Computed values

barium zirconium fluoride (BaZrF₆) (P2₁/c, No. 14), V_F[0] defect, in the fluorine-rich limit, 4e position at fractional coordinates 0.43, 0.6, 0.86 by r2SCAN => formation energy E_f 6.2 eV
CrB-type CaSi (Cmcm), neutral Si vacancy, Si-rich by r2SCAN => formation energy E_f 1.9 eV
marcasite-type RuSb₂, V_Ru[0] defect, Ru-rich conditions by r2SCAN => formation energy E_f 2.2 eV
Ta3Zn3N (Fd-3m), neutral Zn vacancy, site 16c at 0 0 0, Zn-rich by r2SCAN => formation energy E_f 1.8 eV
GdScO3 (Pnma), neutral Gd vacancy, Gd-rich by r2SCAN => formation energy E_f 12.7 eV
Sc9Te2 (Cmc21), neutral Sc vacancy, site 4a at 0 0.18 0.37, Sc-rich by r2SCAN => formation energy E_f 1.4 eV
Bi2 O21 S6 (P-1, No. 2), V_O[0] defect, 2i site at (0.23, 0.7, 0.03), O-rich conditions by r2SCAN => formation energy E_f 1.9 eV
iridium zinc indium boride (Ir₅ZnIn₂B₂) (P4/mbm, No. 127), V_Ir[0] defect, Wyckoff 2c, x = 0, y = 0.5, z = 0.5, iridium-rich by r2SCAN => formation energy E_f 0.6 eV
Bi4 O12 Si3 (I-43d, No. 220), V_Bi[0] defect, Bi-rich conditions by r2SCAN => formation energy E_f 8.3 eV
Cd2GeSiAs4 (I-4), neutral Si vacancy, Si-rich by r2SCAN+rVV10 (remark: ends as As on Si's site beside a vacancy of As) => formation energy E_f 2.0 eV
W3Mo (Immm), neutral W vacancy, site 2a at 0 0 0, W-rich by r2SCAN => formation energy E_f 3.4 eV
β-MnNi, V_Mn[0] defect, Mn-rich conditions by r2SCAN => formation energy E_f 2.1 eV
strontium silver germanide (Sr₂AgGe₃) (Fmmm, No. 69), V_Ag[0] defect, Ag-rich conditions by r2SCAN => formation energy E_f 0.5 eV
C2 N1 Ti3 (Immm, No. 71), V_N[0] defect, N-rich conditions by r2SCAN => formation energy E_f 2.9 eV
Cl1 H1 Lu1 (R-3m, No. 166), V_Cl[0] defect, Cl-rich conditions by r2SCAN+rVV10 => formation energy E_f 4.4 eV
LaPt₅ intermetallic (P6/mmm, No. 191), V_La[0] defect, La-rich conditions by r2SCAN => formation energy E_f 6.3 eV